Simulation summary

formula; case; functional; clamped-ion elastic constant C33 [GPa]
wurtzite AlN doped with 41.7% Sc on the cation sites; (0001) thin film under 0% biaxial strain, one quasirandom Al₂₈Sc₂₀N₄₈ supercell, monodomain state; r2SCAN+rVV10; 338